First-principles data

a-In–Ga–Zn–O with cation ratio In:Ga:Zn = 1:3:2, In atom (with a share of the trapped electrons; neighbours O at 2.23, 2.24, 2.25, 2.25 and 2.46 Å; nearest metal Ga at 2.57 Å; 3.62 Å from the defect) at interstitial H (charge -1; as a hydroxyl; nearest metals Ga at 2.3 Å, Zn at 2.4 Å, Zn at 2.7 Å, In at 2.8 Å and Ga at 2.8 Å)
functional: HSE06 on r2SCAN geometries
remark: such values missed their lab check, which had only other elements; a learned potential made the glass; metals trap two of the electrons, and in HSE06 such forms are almost never as stable as charge +1; includes a lasting rearrangement of the glass
quadrupole coupling C_Q of ¹¹⁵In: -357 MHz
field-gradient asymmetry η: 0.79

indium zinc oxide (amorphous, 2 In per 1 Zn), In atom (with a share of the trapped electrons; neighbours O at 2.11, 2.14, 2.17 and 2.19 Å; nearest metal In at 2.92 Å; 4.39 Å from the defect) at interstitial H (charge -1; as a hydroxyl; nearest metals Zn at 2.5 Å, Zn at 2.6 Å, Zn at 2.6 Å, In at 2.7 Å and In at 2.8 Å)
functional: r2SCAN
remark: such values missed their lab check, which had only other elements; a learned potential made the glass; it may ionize in a larger cell; metals trap two of the electrons, and in HSE06 such forms are almost never as stable as charge +1
quadrupole coupling C_Q of ¹¹⁵In: 135 MHz
field-gradient asymmetry η: 0.28

indium gallium oxide (amorphous, 2 In per 1 Ga), In atom (bonded to 6 O; 3.92 Å from the defect) at an O vacancy holding two H (charge 0; as two H on metals; the missing O was bonded to 2 In and 2 Ga; nearest metals In at 1.9 Å, Ga at 2.1 Å, In at 2.1 Å, Ga at 2.9 Å and Ga at 3.4 Å)
functional: HSE06 on r2SCAN geometries
remark: such values missed their lab check, which had only other elements; a learned potential made the glass; includes a lasting rearrangement of the glass
quadrupole coupling C_Q of ¹¹⁵In: 219 MHz

indium zinc oxide (amorphous, 1 In per 5 Zn), In atom (bonded to 6 O; 3.87 Å from the defect) at interstitial H (charge -1; as H on metal; nearest metals Zn at 1.6 Å, Zn at 1.8 Å, Zn at 2.2 Å, Zn at 3.3 Å and Zn at 3.3 Å)
functional: r2SCAN
remark: such values missed their lab check, which had only other elements; a learned potential made the glass; usually not the lowest form at this charge; includes a lasting rearrangement of the glass
quadrupole coupling C_Q of ¹¹⁵In: 106 MHz
field-gradient asymmetry η: 0.66

indium gallium oxide (amorphous, 1 In per 5 Ga), In atom (bonded to 6 O at 2.08 to 2.28 Å), quenched sample no. 7, free of defects
functional: LAK on r2SCAN geometries
remark: such values missed their lab check, which had only other elements; a learned potential made the glass
quadrupole coupling C_Q of ¹¹⁵In: 101 MHz

amorphous In-Ga-Zn oxide (In:Ga:Zn = 4:1:1), In atom (bonded to 5 O; 2.63 Å from the defect) at an O vacancy (charge +2; the missing O was bonded to 2 In and 1 Ga; nearest metals In at 2.5 Å, Ga at 2.6 Å, In at 2.6 Å, In at 3.2 Å and In at 3.5 Å)
functional: r2SCAN
remark: such values missed their lab check, which had only other elements; a learned potential made the glass
quadrupole coupling C_Q of ¹¹⁵In: 219 MHz
field-gradient asymmetry η: 0.89

amorphous In-Ga oxide (In:Ga = 1:2), In atom (neighbours O at 2.06, 2.18, 2.20, 2.20 and 2.31 Å; nearest metal Ga at 2.99 Å; 3.96 Å from the defect) at an O vacancy (charge +2; the missing O was bonded to 3 In and 1 Ga; nearest metals In at 2.3 Å, In at 2.3 Å, Ga at 2.5 Å, In at 2.9 Å and Ga at 3.6 Å)
functional: LAK on r2SCAN geometries
remark: such values missed their lab check, which had only other elements; a learned potential made the glass; includes a lasting rearrangement of the glass
quadrupole coupling C_Q of ¹¹⁵In: -257 MHz
field-gradient asymmetry η: 0.40

amorphous InGaZnO4, In atom (bonded to 5 O; 3.27 Å from the defect) at an O vacancy with one H 2.7 Å away (charge -1; as H on metal; the missing O was bonded to 1 In and 3 Zn; the metals nearest to the vacant site are In at 1.4 Å, Zn at 2.2 Å, Zn at 2.4 Å, Zn at 3.0 Å and In at 3.2 Å)
functional: LAK on r2SCAN geometries
remark: such values missed their lab check, which had only other elements; a learned potential made the glass; metals trap two of the electrons, and in HSE06 such forms are almost never as stable as charge +1; includes a lasting rearrangement of the glass
quadrupole coupling C_Q of ¹¹⁵In: -188 MHz

a-In–Ga–Zn–O with cation ratio In:Ga:Zn = 2:1:3, In atom (bonded to 6 O; 2.48 Å from the defect) at interstitial H (charge +1; as a hydroxyl; nearest metals In at 2.5 Å, Zn at 2.6 Å, In at 2.6 Å, Zn at 2.7 Å and Zn at 2.8 Å)
functional: LAK on r2SCAN geometries
remark: such values missed their lab check, which had only other elements; a learned potential made the glass
quadrupole coupling C_Q of ¹¹⁵In: -159 MHz

a-In–Ga–Zn–O with cation ratio In:Ga:Zn = 2:1:2, In atom (bonded to 5 O at 2.03 to 2.24 Å), quenched sample no. 7, free of defects
functional: LAK on r2SCAN geometries
remark: such values missed their lab check, which had only other elements; a learned potential made the glass
quadrupole coupling C_Q of ¹¹⁵In: -301 MHz

a-In–Ga–Zn–O with cation ratio In:Ga:Zn = 10:1:1, In atom (bonded to 5 O; 3.66 Å from the defect) at an O vacancy (charge +2; the missing O was bonded to 2 In and 1 Zn; nearest metals In at 2.4 Å, Zn at 2.5 Å, In at 2.6 Å, In at 3.3 Å and In at 3.6 Å)
functional: LAK on r2SCAN geometries
remark: such values missed their lab check, which had only other elements; a learned potential made the glass; the structure isn't a minimum in HSE06; includes a lasting rearrangement of the glass
quadrupole coupling C_Q of ¹¹⁵In: 98 MHz

indium zinc oxide (amorphous, 1 In per 1 Zn), In atom (bonded to 4 O; 3.68 Å from the defect) at an O vacancy (charge +2; the missing O was bonded to 3 In and 1 Zn; nearest metals Zn at 1.8 Å, In at 2.5 Å, In at 2.7 Å, In at 2.7 Å and Zn at 3.0 Å)
functional: LAK on r2SCAN geometries
remark: such values missed their lab check, which had only other elements; a learned potential made the glass; includes a lasting rearrangement of the glass
quadrupole coupling C_Q of ¹¹⁵In: 300 MHz

a-In–Ga–Zn–O with cation ratio In:Ga:Zn = 3:1:1, In atom (bonded to 5 O; to 6 O without the defect; 2.63 Å from the defect) at an O vacancy holding one H (charge -1; as H on metal; the missing O was bonded to 4 In; nearest metals In at 2.1 Å, In at 2.1 Å, In at 2.5 Å, In at 2.6 Å and In at 2.8 Å)
functional: HSE06 on r2SCAN geometries
remark: such values missed their lab check, which had only other elements; a learned potential made the glass; it may ionize in a larger cell; metals trap two of the electrons, and in HSE06 such forms are almost never as stable as charge +1
quadrupole coupling C_Q of ¹¹⁵In: 238 MHz

a-In–Ga–Zn–O with cation ratio In:Ga:Zn = 2:1:1, In atom (bonded to 7 O; 3.49 Å from the defect) at an O vacancy with one H 2.2 Å away (charge -1; as H on metal; the missing O was bonded to 1 In and 2 Ga; the metals nearest to the vacant site are Ga at 1.0 Å, Ga at 1.8 Å, In at 2.7 Å, In at 3.0 Å and Zn at 3.4 Å)
functional: LAK on r2SCAN geometries
remark: such values missed their lab check, which had only other elements; a learned potential made the glass; metals trap two of the electrons, and in HSE06 such forms are almost never as stable as charge +1; the sign means little, as η is near 1
quadrupole coupling C_Q of ¹¹⁵In: -219 MHz

a-In–Ga–Zn–O with cation ratio In:Ga:Zn = 2:3:1, In atom (bonded to 6 O; to 5 O without the defect; 2.96 Å from the defect) at interstitial H (charge -1; as a hydroxyl; nearest metals Ga at 2.5 Å, In at 2.7 Å, In at 2.8 Å, In at 3.0 Å and Ga at 3.0 Å)
functional: r2SCAN
remark: such values missed their lab check, which had only other elements; a learned potential made the glass; it may ionize in a larger cell; metals trap two of the electrons, and in HSE06 such forms are almost never as stable as charge +1; the sign means little, as η is near 1
quadrupole coupling C_Q of ¹¹⁵In: -160 MHz
field-gradient asymmetry η: 0.97

amorphous In2O3, In atom (bonded to 5 O; to 6 O without the defect; 2.62 Å from the defect) at an O vacancy with one H 2.6 Å away (charge -1; as H on metal; the missing O was bonded to 4 In; the metals nearest to the vacant site are In at 1.8 Å, In at 2.1 Å, In at 2.3 Å, In at 3.0 Å and In at 3.9 Å)
functional: r2SCAN
remark: such values missed their lab check, which had only other elements; a learned potential made the glass; it may ionize in a larger cell; metals trap two of the electrons, and in HSE06 such forms are almost never as stable as charge +1
quadrupole coupling C_Q of ¹¹⁵In: 292 MHz
field-gradient asymmetry η: 0.67